Relaxed structures from a DFT study of Gd on Al's site in Al7BN8 (Cm)

They can include metastable forms and reference structures, such as a clean host or a free molecule. Learned potentials proposed many of the starting structures, and made any amorphous part.

A periodic cell (Al41B6GdN48), relaxed in r2SCAN with forces of up to 0.26 eV/Å left:
96
Lattice="9.7657 0 0.0055 4.8829 -9.1373 0.0027 -0.0177 0 -10.5579" pbc="T T T"
Al 4.909 -6.072 -10.553
N 8.026 -2.997 -10.544
Al 9.895 -3.035 -10.54
Al 7.376 -4.48 -9.673
Al 2.509 -1.576 -9.676
Gd 7.423 -7.661 -9.611
N 5.196 -7.64 -9.63
N 10.291 -7.591 -9.627
Al 12.248 -7.584 -9.641
Al 2.474 -4.608 -9.64
N 5.491 -4.56 -9.642
N 10.373 -4.574 -9.625
N 5.516 -1.583 -9.62
Al 7.373 -1.554 -9.629
N 10.39 -1.479 -9.644
Al 4.958 -4.589 -7.861
Al 9.832 -4.554 -7.855
Al 4.954 -1.527 -7.857
Al 9.862 -1.52 -7.857
Al 4.857 -7.601 -7.824
Al 9.891 -7.634 -7.778
N 12.725 -7.489 -7.766
N 3.04 -4.705 -7.806
N 7.917 -4.468 -7.808
N 7.94 -1.648 -7.8
N 3.045 -1.408 -7.816
N 8.024 -7.762 -7.478
N 5.709 -9.113 -7.006
N 5.542 -6.105 -6.997
N 10.589 -6.069 -6.992
B 12.202 -6.091 -6.975
Al 2.503 -3.053 -6.998
N 5.713 -3.058 -7.019
B 7.336 -3.047 -6.993
N 10.428 -3.042 -7.001
N 5.558 -0.042 -6.97
Al 7.382 -0.027 -6.962
B 7.367 -9.102 -6.892
Al 7.387 -6.082 -6.9
N 12.751 -6.099 -5.393
N 7.864 -3.043 -5.419
Al 4.882 -6.095 -5.272
N 3.14 -3.061 -5.279
Al 5.011 -3.05 -5.266
Al 9.763 -3.046 -5.288
N 2.974 -0.039 -5.325
Al 4.875 -0.017 -5.262
N 8.018 -6.068 -5.19
Al 9.889 -6.086 -5.238
Al 0.137 0.001 -5.25
N 8.03 -0.003 -5.247
Al 12.262 -7.651 -4.366
N 5.504 -7.588 -4.351
N 10.38 -7.644 -4.364
N 5.489 -4.592 -4.362
Al 7.363 -4.57 -4.369
Al 2.501 -4.544 -4.383
N 10.39 -4.533 -4.365
Al 2.482 -1.598 -4.372
N 10.37 -1.557 -4.358
N 5.507 -1.514 -4.358
Al 7.384 -1.493 -4.37
Al 7.384 -7.582 -4.338
Al 4.973 -7.619 -2.573
Al 9.836 -7.609 -2.586
Al 4.957 -4.551 -2.583
N 7.92 -4.636 -2.569
Al 9.835 -4.568 -2.597
N 3.035 -1.712 -2.567
Al 4.949 -1.547 -2.589
Al 9.845 -1.516 -2.58
N 12.819 -7.743 -2.527
N 7.927 -7.502 -2.508
N 3.044 -4.455 -2.542
N 7.933 -1.389 -2.53
N 10.436 -6.088 -1.757
Al 2.516 -0.065 -1.766
N 5.726 -0.005 -1.779
B 7.334 -0.007 -1.751
N 5.704 -6.074 -1.728
Al 12.264 -6.096 -1.733
B 7.362 -6.001 -1.734
B 2.464 -3.076 -1.744
N 10.595 -3.051 -1.74
N 5.549 -3.043 -1.712
Al 7.391 -3.022 -1.707
N 0.669 -0.002 -1.71
N 7.949 -5.871 -0.275
N 2.993 -3.111 -0.137
N 3.268 -0.25 -0.129
N 7.803 -0.012 -0.135
N 12.83 -6.083 0.006
Al 9.813 -6.041 -0.038
Al 4.887 -3.056 0
Al 5.098 -0.056 -0.014
Al 9.691 -0.02 -0.015

A periodic cell (Al41B6GdN48, charge +2), relaxed in r2SCAN with forces of up to 0.39 eV/Å left:
96
Lattice="9.7657 0 0.0055 4.8829 -9.1373 0.0027 -0.0177 0 -10.5579" pbc="T T T"
N 8.012 -3.099 -10.547
Al 9.89 -3.099 -10.534
Al 9.835 -6.141 -10.424
Al 2.496 -1.659 -9.779
N 10.555 -7.668 -9.692
Al 12.423 -7.633 -9.709
N 8.1 -6.171 -9.689
N 5.513 -4.572 -9.66
Al 7.348 -1.583 -9.661
N 10.397 -1.512 -9.66
N 5.145 -7.696 -9.617
Al 2.512 -4.65 -9.64
N 10.426 -4.588 -9.592
N 5.476 -1.598 -9.629
Al 7.366 -4.468 -9.496
Gd 7.253 -8.152 -9.055
N 8.538 -6.541 -8.235
Al 10.193 -7.413 -7.921
Al 4.98 -4.539 -7.875
Al 9.787 -1.573 -7.898
Al 4.944 -1.463 -7.862
Al 4.781 -7.553 -7.81
N 3.1 -4.688 -7.803
Al 9.765 -4.601 -7.847
N 7.893 -1.531 -7.816
N 2.979 -1.365 -7.777
N 12.717 -7.454 -7.744
N 7.855 -4.132 -7.708
Al 12.204 -9.101 -6.967
N 10.34 -9.036 -7.029
N 5.597 -6.101 -7.036
Al 7.414 -5.768 -6.987
Al 2.464 -3.129 -6.984
N 5.659 -2.971 -7.006
N 10.401 -3.043 -7.001
B 7.311 -2.919 -6.981
N 0.856 -0.03 -7.017
N 10.725 -5.966 -6.914
B 12.257 -6.018 -6.916
B 2.28 -0.474 -6.729
N 12.793 -6.081 -5.365
N 7.844 -2.984 -5.373
N 2.935 -0.084 -5.433
Al 9.751 -9.132 -5.294
N 12.858 -9.127 -5.253
Al 4.903 -6.081 -5.287
N 8.018 -6.083 -5.301
N 3.105 -3.066 -5.268
Al 4.979 -3.03 -5.266
Al 9.74 -3.042 -5.281
Al 9.902 -6.074 -5.247
Al 0.064 -0.012 -5.233
Al 7.344 -7.604 -4.476
N 5.487 -7.6 -4.391
N 10.34 -7.634 -4.361
Al 12.236 -7.633 -4.365
Al 2.474 -4.552 -4.367
N 5.501 -4.582 -4.381
Al 7.371 -4.555 -4.421
N 5.459 -1.484 -4.373
N 10.362 -1.548 -4.362
N 10.353 -4.536 -4.334
Al 2.46 -1.633 -4.321
Al 7.339 -1.478 -4.35
Al 4.915 -7.672 -2.612
Al 9.826 -7.611 -2.577
N 7.871 -7.469 -2.601
N 7.875 -4.781 -2.561
Al 4.917 -4.551 -2.612
Al 9.825 -4.617 -2.564
Al 9.821 -1.55 -2.585
Al 4.932 -1.55 -2.592
N 12.78 -7.754 -2.535
N 3.012 -4.473 -2.542
N 3.019 -1.692 -2.541
N 7.909 -1.442 -2.535
B 7.199 -6.127 -2.231
N 5.747 -6.12 -1.807
N 5.698 -0.021 -1.789
N 10.355 -6.114 -1.656
Al 12.222 -6.113 -1.705
B 2.447 -3.109 -1.745
N 5.532 -3.068 -1.738
Al 7.361 -3.082 -1.707
N 10.571 -3.079 -1.737
B 7.319 -0.051 -1.749
N 0.65 -0.021 -1.744
Al 2.486 -0.032 -1.73
N 3.007 -3.152 -0.167
N 7.84 -0.094 -0.195
N 3.245 -0.195 -0.089
Al 9.696 -0.073 -0.058
Al 5.027 -6.111 -0.002
N 12.927 -6.085 -0.029
Al 4.896 -3.083 -0.02
Al 5.102 -0.043 -0.019

A periodic cell (Al41B6GdN48, charge +4), relaxed in r2SCAN with forces of up to 0.52 eV/Å left:
96
Lattice="9.7657 0 0.0055 4.8829 -9.1373 0.0027 -0.0177 0 -10.5579" pbc="T T T"
Al 5.072 -0.069 -10.554
N 12.757 -6.066 -10.543
Al 4.807 -6.022 -10.534
N 8.009 -3.09 -10.523
Al 9.887 -3.057 -10.525
Al 10.156 -6.123 -10.417
N 10.545 -7.708 -9.658
N 5.229 -7.636 -9.681
Al 12.404 -7.661 -9.643
Al 2.503 -4.561 -9.591
N 5.523 -4.59 -9.632
N 5.482 -1.601 -9.608
Al 7.357 -1.555 -9.636
Al 2.469 -1.504 -9.646
N 10.362 -1.51 -9.623
N 10.401 -4.538 -9.545
N 8.416 -6.004 -9.388
Al 7.353 -4.328 -9.379
N 8.379 -6.708 -8.304
Al 10.099 -7.565 -7.909
Al 9.794 -1.548 -7.858
Al 4.954 -7.618 -7.846
N 12.799 -7.48 -7.753
N 3.06 -4.708 -7.789
Al 4.942 -4.567 -7.83
Al 9.831 -4.488 -7.77
N 7.895 -1.578 -7.788
Al 4.942 -1.499 -7.838
N 2.995 -1.402 -7.759
N 7.908 -4.192 -7.625
N 10.372 -9.098 -6.996
Al 12.239 -9.119 -6.951
N 5.569 -6.105 -7.01
B 12.256 -6.085 -6.969
N 10.621 -6.035 -6.987
Al 2.492 -3.11 -6.962
N 5.677 -3.017 -6.996
N 0.852 -0.038 -6.995
Al 7.356 -5.827 -6.941
N 10.432 -2.999 -6.941
B 7.328 -2.936 -6.925
B 2.293 -0.443 -6.789
N 12.734 -6.108 -5.391
N 2.943 -0.092 -5.439
Al 4.859 -6.11 -5.285
N 8.006 -6.109 -5.281
Al 9.888 -6.101 -5.251
N 3.123 -3.099 -5.258
Al 4.988 -3.051 -5.253
N 7.849 -2.989 -5.348
Al 4.867 -0.023 -5.28
Al 9.744 -3.034 -5.237
Al 0.069 -0.025 -5.232
N 7.982 -0.006 -5.235
Al 7.331 -7.634 -4.491
N 10.33 -7.652 -4.352
Al 12.224 -7.657 -4.368
N 5.479 -7.61 -4.371
Al 2.463 -4.571 -4.374
N 5.489 -4.615 -4.37
Al 7.359 -4.56 -4.44
Al 2.468 -1.658 -4.361
N 5.47 -1.506 -4.36
N 10.346 -4.559 -4.339
Al 7.344 -1.481 -4.332
N 10.371 -1.546 -4.323
Al 4.9 -7.701 -2.617
Al 9.833 -7.639 -2.578
N 7.853 -7.476 -2.556
N 7.867 -4.767 -2.573
Al 9.823 -4.614 -2.573
Al 4.898 -4.542 -2.619
N 3.053 -1.798 -2.578
Al 4.967 -1.583 -2.592
Al 9.806 -1.555 -2.564
N 12.775 -7.769 -2.515
N 3 -4.502 -2.52
N 7.903 -1.436 -2.502
B 7.175 -6.071 -2.332
N 5.739 -6.129 -1.774
Al 2.502 -0.252 -1.821
N 5.691 -0.037 -1.765
N 10.342 -6.125 -1.664
Al 12.214 -6.133 -1.736
B 2.441 -3.131 -1.725
N 5.529 -3.094 -1.709
Al 7.354 -3.077 -1.683
N 10.566 -3.088 -1.724
B 7.319 -0.055 -1.728
N 0.689 -0.018 -1.702
N 7.852 -0.072 -0.167
Gd 7.218 -7.366 -0.069
N 2.978 -3.081 -0.114
N 3.223 -0.159 -0.115
Al 4.876 -3.058 0.002
Al 9.7 -0.085 -0.01

A periodic cell (Al41B6GdN48, charge +4, atomic moments summing to 1.4 μB), relaxed in r2SCAN with forces of up to 0.35 eV/Å left:
96
Lattice="9.7657 0 0.0055 4.8829 -9.1373 0.0027 -0.0177 0 -10.5579" pbc="T T T"
Al 5.079 -0.055 -10.552
N 12.743 -6.055 -10.544
Al 4.795 -6.018 -10.545
N 8.021 -3.087 -10.527
Al 9.906 -3.047 -10.526
Al 10.202 -6.07 -10.407
N 5.15 -7.64 -9.68
Al 2.476 -1.505 -9.652
N 10.526 -7.677 -9.649
Al 12.415 -7.653 -9.636
N 5.526 -4.592 -9.636
Al 2.527 -4.539 -9.59
N 5.487 -1.593 -9.606
Al 7.355 -1.554 -9.634
N 10.365 -1.494 -9.627
N 10.453 -4.497 -9.546
N 8.399 -6 -9.364
Al 7.346 -4.311 -9.392
N 8.231 -6.845 -8.383
Al 10.094 -7.544 -7.89
Al 9.796 -1.55 -7.861
Al 4.935 -7.625 -7.84
N 3.075 -4.706 -7.784
Al 4.95 -4.57 -7.827
Al 9.851 -4.493 -7.793
N 7.895 -1.59 -7.789
Al 4.94 -1.5 -7.838
N 2.994 -1.404 -7.76
N 12.788 -7.483 -7.742
N 7.92 -4.226 -7.636
N 10.363 -9.092 -6.997
Al 12.234 -9.123 -6.953
N 5.566 -6.114 -7.008
B 12.243 -6.08 -6.96
N 10.626 -6.029 -6.988
Al 2.495 -3.112 -6.962
N 5.688 -3.019 -6.999
N 0.851 -0.04 -6.997
Al 7.353 -5.857 -6.941
N 10.435 -3.001 -6.946
B 7.333 -2.949 -6.931
B 2.294 -0.44 -6.792
N 12.738 -6.108 -5.385
N 7.854 -3.003 -5.357
N 2.945 -0.092 -5.439
Al 4.857 -6.112 -5.279
N 8.014 -6.124 -5.287
Al 9.899 -6.098 -5.252
N 3.127 -3.096 -5.257
Al 4.993 -3.055 -5.255
Al 4.869 -0.024 -5.274
Al 9.749 -3.039 -5.245
Al 0.069 -0.026 -5.233
N 7.981 -0.008 -5.237
Al 7.332 -7.639 -4.481
Al 12.224 -7.658 -4.366
N 5.48 -7.613 -4.366
Al 2.47 -4.57 -4.372
N 5.495 -4.618 -4.369
Al 7.363 -4.572 -4.442
Al 2.47 -1.654 -4.36
N 5.476 -1.511 -4.362
N 10.33 -7.651 -4.347
N 10.352 -4.556 -4.338
Al 7.349 -1.488 -4.338
N 10.373 -1.548 -4.33
Al 4.902 -7.7 -2.611
Al 9.828 -7.63 -2.571
N 7.87 -4.771 -2.575
Al 9.825 -4.607 -2.572
Al 4.907 -4.54 -2.617
N 3.055 -1.787 -2.58
Al 4.967 -1.576 -2.593
Al 9.813 -1.554 -2.571
N 12.776 -7.765 -2.515
N 7.853 -7.476 -2.543
N 3.009 -4.495 -2.52
N 7.908 -1.436 -2.507
B 7.182 -6.081 -2.306
N 5.742 -6.128 -1.761
Al 2.509 -0.234 -1.821
N 5.691 -0.031 -1.767
N 10.343 -6.115 -1.66
Al 12.214 -6.126 -1.74
B 2.451 -3.122 -1.724
N 5.538 -3.087 -1.713
Al 7.362 -3.077 -1.69
N 10.574 -3.081 -1.726
B 7.311 -0.055 -1.733
N 0.688 -0.02 -1.698
N 7.827 -0.075 -0.171
N 2.999 -3.07 -0.123
N 3.236 -0.167 -0.121
Gd 7.168 -7.416 0.004
Al 4.886 -3.046 -0.002
Al 9.672 -0.09 -0.02

A periodic cell (Al41B6GdN48, charge -2), relaxed in r2SCAN with forces of up to 0.37 eV/Å left:
96
Lattice="9.7657 0 0.0055 4.8829 -9.1373 0.0027 -0.0177 0 -10.5579" pbc="T T T"
Al 4.943 -6.069 -10.553
N 12.842 -6.082 -10.542
Al 9.737 -6.046 -10.512
Al 4.908 -3.072 -10.541
N 8.032 -3.044 -10.512
Al 9.899 -3.04 -10.528
Al 2.525 -1.567 -9.675
N 5.202 -7.641 -9.626
Gd 7.442 -7.599 -9.57
N 10.35 -7.621 -9.635
Al 12.272 -7.587 -9.626
Al 2.493 -4.608 -9.626
N 5.53 -4.571 -9.634
Al 7.472 -4.611 -9.571
N 10.41 -4.549 -9.628
N 5.526 -1.586 -9.609
Al 7.385 -1.577 -9.611
N 10.399 -1.48 -9.641
Al 5.009 -4.564 -7.851
Al 9.726 -4.631 -7.886
Al 4.898 -7.599 -7.811
Al 9.79 -7.547 -7.815
N 12.768 -7.463 -7.75
N 3.076 -4.71 -7.796
N 7.938 -1.552 -7.79
N 3.035 -1.464 -7.814
Al 4.939 -1.487 -7.847
Al 9.85 -1.539 -7.847
N 7.855 -4.199 -7.684
N 7.965 -7.914 -7.428
Al 7.499 -6.054 -7.098
N 10.424 -9.117 -6.979
Al 12.25 -9.102 -6.953
N 5.595 -6.094 -7.012
N 10.642 -6.065 -6.969
B 12.231 -6.086 -6.978
Al 2.487 -3.089 -6.999
N 10.41 -3.082 -7.009
N 5.68 -2.991 -6.991
B 7.331 -2.953 -6.962
N 0.807 -0.015 -6.986
B 2.465 -0.031 -6.875
N 12.789 -6.091 -5.376
N 7.864 -2.977 -5.369
Al 9.756 -9.134 -5.266
Al 4.923 -6.086 -5.296
N 8.03 -6.055 -5.276
Al 9.896 -6.079 -5.25
N 3.125 -3.067 -5.266
Al 4.996 -3.024 -5.258
Al 9.759 -3.049 -5.291
N 2.976 -0.08 -5.29
N 12.9 -9.122 -5.224
Al 0.125 -0.006 -5.243
N 5.516 -7.587 -4.367
Al 7.4 -7.578 -4.407
N 10.392 -7.628 -4.352
Al 12.273 -7.629 -4.353
Al 2.508 -4.553 -4.373
N 5.5 -4.575 -4.376
Al 7.379 -4.557 -4.428
N 10.399 -4.536 -4.352
Al 2.478 -1.611 -4.347
N 10.369 -1.56 -4.344
N 5.5 -1.493 -4.34
Al 7.378 -1.471 -4.337
Al 4.982 -7.615 -2.588
Al 9.838 -7.599 -2.575
N 7.932 -7.519 -2.575
Al 4.964 -4.551 -2.597
N 7.924 -4.627 -2.626
Al 9.836 -4.581 -2.582
Al 4.954 -1.544 -2.57
Al 9.849 -1.52 -2.568
N 12.829 -7.739 -2.516
N 3.051 -4.457 -2.534
N 3.04 -1.721 -2.546
N 7.939 -1.39 -2.502
N 5.694 -6.074 -1.761
B 7.365 -6.003 -1.799
Al 2.532 -0.048 -1.763
N 5.739 -0.004 -1.771
N 5.563 -9.135 -1.711
N 10.432 -6.09 -1.713
Al 12.262 -6.095 -1.707
B 2.48 -3.076 -1.725
Al 7.406 -3.054 -1.683
N 10.601 -3.052 -1.73
N 5.562 -3.049 -1.712
B 7.348 -0.018 -1.728
N 7.927 -5.89 -0.406
N 3.022 -3.11 -0.134
N 3.294 -0.238 -0.13
N 7.83 -0.027 -0.132
Al 5.114 -0.056 -0.002
Al 9.715 -0.018 -0.008

A periodic cell (Al41B6GdN48, charge -1, atomic moments summing to 0.5 μB), relaxed in r2SCAN with forces of up to 0.36 eV/Å left:
96
Lattice="9.7657 0 0.0055 4.8829 -9.1373 0.0027 -0.0177 0 -10.5579" pbc="T T T"
Al 4.931 -6.069 -10.553
N 12.83 -6.08 -10.545
Al 4.892 -3.063 -10.547
N 8.028 -3.02 -10.525
Al 9.897 -3.035 -10.532
Al 2.522 -1.565 -9.673
N 5.198 -7.637 -9.626
Gd 7.43 -7.611 -9.578
N 10.327 -7.607 -9.63
Al 12.264 -7.587 -9.633
Al 2.484 -4.605 -9.633
N 5.518 -4.564 -9.638
N 10.389 -4.561 -9.623
Al 7.43 -4.548 -9.624
N 5.526 -1.583 -9.614
Al 7.385 -1.56 -9.619
N 10.399 -1.48 -9.641
Al 4.984 -4.578 -7.858
Al 9.791 -4.578 -7.863
Al 4.954 -1.51 -7.85
Al 9.862 -1.523 -7.85
Al 4.88 -7.598 -7.817
Al 9.848 -7.598 -7.794
N 12.749 -7.472 -7.756
N 3.058 -4.707 -7.8
N 7.946 -1.597 -7.796
N 3.048 -1.44 -7.815
N 7.894 -4.311 -7.732
N 8.003 -7.85 -7.433
N 5.703 -9.129 -6.989
Al 12.264 -9.134 -6.956
N 5.575 -6.098 -7.004
Al 7.447 -6.071 -7
N 10.61 -6.064 -6.981
B 12.219 -6.088 -6.978
Al 2.502 -3.067 -6.995
N 10.426 -3.055 -7.001
N 5.7 -3.029 -7.005
B 7.343 -3.011 -6.978
N 5.556 -0.013 -6.973
B 7.361 -9.132 -6.868
N 12.772 -6.093 -5.385
N 7.868 -3.009 -5.389
Al 4.906 -6.09 -5.283
N 3.136 -3.063 -5.269
Al 5.008 -3.035 -5.262
Al 9.764 -3.046 -5.285
N 2.978 -0.061 -5.299
Al 4.878 -0.006 -5.263
N 12.91 -9.129 -5.233
N 8.022 -6.061 -5.236
Al 9.892 -6.081 -5.243
Al 0.134 -0.003 -5.241
N 5.512 -7.586 -4.357
Al 7.394 -7.579 -4.369
N 10.389 -7.634 -4.359
Al 12.271 -7.638 -4.359
N 5.497 -4.582 -4.37
Al 7.374 -4.562 -4.398
Al 2.508 -4.548 -4.376
N 10.398 -4.535 -4.358
Al 2.484 -1.605 -4.353
Al 7.385 -1.481 -4.353
N 10.373 -1.559 -4.347
N 5.507 -1.502 -4.347
Al 4.981 -7.616 -2.578
Al 9.839 -7.603 -2.581
N 7.924 -4.628 -2.599
Al 9.838 -4.573 -2.589
Al 4.963 -4.547 -2.591
N 3.04 -1.714 -2.55
Al 4.955 -1.543 -2.578
Al 9.848 -1.517 -2.571
N 12.828 -7.737 -2.521
N 7.934 -7.511 -2.544
N 3.051 -4.454 -2.536
N 7.938 -1.387 -2.515
B 7.364 -5.993 -1.773
Al 2.528 -0.05 -1.758
N 5.736 -0.002 -1.774
N 5.699 -6.07 -1.746
N 10.437 -6.088 -1.733
Al 12.266 -6.093 -1.718
B 2.475 -3.074 -1.732
N 10.6 -3.051 -1.732
N 5.558 -3.044 -1.71
Al 7.402 -3.034 -1.695
N 0.678 0 -1.711
B 7.345 -0.011 -1.738
N 7.94 -5.873 -0.357
N 3.01 -3.107 -0.133
N 3.285 -0.234 -0.122
N 7.824 -0.017 -0.136
Al 9.784 -6.045 0.003
Al 5.109 -0.055 -0.007
Al 9.711 -0.017 -0.009

A periodic cell (Al41B6GdN48, charge +1, atomic moments summing to 0.8 μB), relaxed in r2SCAN with forces of up to 0.26 eV/Å left:
96
Lattice="9.7657 0 0.0055 4.8829 -9.1373 0.0027 -0.0177 0 -10.5579" pbc="T T T"
N 12.816 -6.076 -10.544
N 8.021 -2.995 -10.545
Al 9.893 -3.021 -10.537
Al 7.35 -4.448 -9.662
Al 2.484 -1.539 -9.66
N 5.269 -7.624 -9.625
N 10.266 -7.572 -9.614
Al 12.239 -7.575 -9.642
Al 2.477 -4.592 -9.636
N 5.48 -4.551 -9.638
N 10.371 -4.564 -9.626
N 5.499 -1.564 -9.616
Al 7.366 -1.54 -9.633
N 10.371 -1.472 -9.632
Gd 7.496 -7.553 -9.537
Al 4.947 -4.583 -7.856
Al 9.831 -4.549 -7.855
Al 9.843 -1.526 -7.852
Al 4.857 -7.605 -7.828
Al 9.962 -7.63 -7.761
N 12.721 -7.493 -7.774
N 3.033 -4.699 -7.797
N 7.918 -4.49 -7.826
N 7.921 -1.657 -7.794
Al 4.948 -1.524 -7.849
N 3.03 -1.388 -7.792
N 8.028 -7.796 -7.389
N 5.702 -9.122 -6.998
N 5.532 -6.106 -6.996
N 10.588 -6.058 -6.983
B 12.206 -6.073 -6.967
Al 2.492 -3.051 -6.982
N 5.706 -3.053 -7.013
B 7.32 -3.014 -6.979
N 10.42 -3.039 -6.997
N 5.555 -0.043 -6.955
Al 7.385 -0.029 -6.954
Al 7.359 -6.035 -6.875
B 2.456 -0.04 -6.882
N 12.743 -6.091 -5.393
N 7.858 -3.037 -5.421
Al 4.87 -6.093 -5.265
N 3.135 -3.05 -5.266
Al 5.005 -3.044 -5.256
Al 9.759 -3.038 -5.282
N 2.976 -0.033 -5.317
Al 5.012 -9.134 -5.236
N 12.907 -9.135 -5.24
N 8.024 -6.074 -5.193
Al 9.9 -6.076 -5.226
Al 4.881 -0.019 -5.242
N 5.5 -7.583 -4.351
N 10.377 -7.639 -4.36
Al 12.26 -7.646 -4.36
N 5.489 -4.591 -4.363
Al 7.36 -4.562 -4.371
Al 2.499 -4.534 -4.373
N 10.388 -4.523 -4.362
Al 7.381 -1.486 -4.359
Al 7.374 -7.579 -4.33
Al 2.477 -1.597 -4.346
N 10.369 -1.551 -4.349
N 5.506 -1.513 -4.346
Al 4.961 -7.613 -2.574
Al 9.836 -7.598 -2.583
N 7.919 -4.632 -2.572
Al 9.838 -4.551 -2.597
Al 4.953 -4.539 -2.583
Al 4.949 -1.537 -2.578
Al 9.836 -1.503 -2.572
N 12.81 -7.734 -2.521
N 7.921 -7.476 -2.504
N 3.042 -4.436 -2.532
N 3.033 -1.68 -2.538
N 7.926 -1.378 -2.522
N 10.598 -9.128 -1.759
N 10.439 -6.075 -1.761
B 7.349 -6.005 -1.78
N 5.542 -9.128 -1.707
B 12.215 -9.131 -1.738
N 5.701 -6.066 -1.736
Al 12.27 -6.082 -1.732
B 2.457 -3.055 -1.73
N 5.545 -3.036 -1.707
Al 7.383 -3.012 -1.71
N 10.592 -3.038 -1.733
Al 2.5 -0.03 -1.74
N 7.943 -5.858 -0.31
N 12.695 -9.132 -0.121
N 2.984 -3.077 -0.121
N 3.221 -0.162 -0.075
Al 4.935 -6.069 0.003
Al 9.844 -6.022 -0.048
Al 4.877 -3.043 0.001
Al 5.073 -0.041 -0.007
Al 9.714 0.001 -0.006

A periodic cell (Al41B6GdN48, charge +3, atomic moments summing to 0.7 μB), relaxed in r2SCAN with forces of up to 0.46 eV/Å left:
96
Lattice="9.7657 0 0.0055 4.8829 -9.1373 0.0027 -0.0177 0 -10.5579" pbc="T T T"
Al 9.906 -6.152 -10.453
N 8.012 -3.102 -10.539
Al 9.89 -3.095 -10.544
Al 2.502 -1.689 -9.792
N 10.548 -7.682 -9.692
Al 12.411 -7.646 -9.717
N 5.524 -4.589 -9.653
Al 7.342 -1.577 -9.665
N 10.406 -1.51 -9.657
N 5.183 -7.697 -9.609
N 8.205 -6.137 -9.56
Al 2.521 -4.652 -9.648
N 10.425 -4.587 -9.596
N 5.465 -1.606 -9.63
Al 7.357 -4.436 -9.471
Gd 7.216 -8.26 -8.976
N 8.484 -6.588 -8.268
Al 10.221 -7.449 -7.919
Al 4.964 -4.543 -7.873
Al 9.786 -1.555 -7.896
Al 4.949 -1.478 -7.858
Al 4.769 -7.543 -7.803
N 12.693 -7.453 -7.758
N 3.081 -4.689 -7.807
Al 9.811 -4.517 -7.838
N 7.892 -1.541 -7.819
N 2.981 -1.362 -7.773
N 7.891 -4.147 -7.697
N 10.341 -9.052 -7.026
Al 12.206 -9.114 -6.962
N 5.588 -6.097 -7.032
Al 7.394 -5.759 -6.958
Al 2.476 -3.118 -6.975
N 5.67 -2.99 -7.006
N 10.417 -3.004 -6.985
B 7.322 -2.922 -6.962
N 0.853 -0.022 -7.012
N 10.675 -5.955 -6.942
B 12.242 -6.014 -6.935
B 2.274 -0.486 -6.699
N 12.772 -6.082 -5.388
N 7.845 -2.987 -5.372
N 2.934 -0.085 -5.416
N 12.856 -9.129 -5.254
Al 4.89 -6.081 -5.283
N 8.007 -6.087 -5.291
N 3.109 -3.065 -5.264
Al 4.983 -3.032 -5.26
Al 9.741 -3.033 -5.268
Al 4.865 0.001 -5.292
Al 9.886 -6.074 -5.249
Al 0.06 -0.011 -5.221
Al 7.336 -7.604 -4.464
N 5.478 -7.597 -4.387
N 10.337 -7.633 -4.37
Al 12.229 -7.634 -4.372
Al 2.468 -4.554 -4.374
N 5.5 -4.586 -4.38
Al 7.37 -4.556 -4.408
N 5.461 -1.485 -4.372
N 10.365 -1.544 -4.355
N 10.349 -4.537 -4.341
Al 2.462 -1.638 -4.307
Al 7.339 -1.478 -4.345
Al 4.907 -7.674 -2.612
Al 9.825 -7.62 -2.587
N 7.872 -7.475 -2.592
N 7.879 -4.781 -2.553
Al 4.915 -4.554 -2.614
Al 9.826 -4.614 -2.569
N 3.009 -4.476 -2.55
Al 4.934 -1.558 -2.592
Al 9.819 -1.546 -2.582
N 12.773 -7.759 -2.54
N 3.021 -1.698 -2.527
N 7.906 -1.441 -2.531
B 7.199 -6.129 -2.225
N 5.744 -6.124 -1.801
B 2.448 -3.113 -1.753
B 7.317 -0.055 -1.752
N 5.693 -0.026 -1.788
N 10.364 -6.118 -1.673
Al 12.231 -6.118 -1.719
N 5.537 -3.075 -1.739
Al 7.364 -3.083 -1.707
N 10.572 -3.079 -1.739
N 0.649 -0.019 -1.743
Al 2.482 -0.032 -1.731
N 3.017 -3.167 -0.175
N 7.844 -0.095 -0.192
N 3.224 -0.184 -0.072
Al 9.699 -0.073 -0.061
Al 5.023 -6.118 -0.006
N 12.923 -6.098 -0.029
Al 4.905 -3.097 -0.025
Al 5.091 -0.053 -0.021
